Simulation summary

| crystal | system | functional | remark | C_Q (e²qQ/h) of ¹⁷O [MHz] |
|---|---|---|---|---|
| a-InGaZnO4 model prepared by cooling at 270 K/ps | O atom (bonded to 2 In and 1 Zn; 2.84 Å from the defect) at an O vacancy (charge +2; the missing O was bonded to 1 In, 2 Ga and 1 Zn; nearest metals Ga at 2.1 Å, In at 2.2 Å, Ga at 2.3 Å, Zn at 2.4 Å and Ga at 3.6 Å) | LAK on r2SCAN geometries | such values missed their lab check; a learned potential made the glass | 4.87 |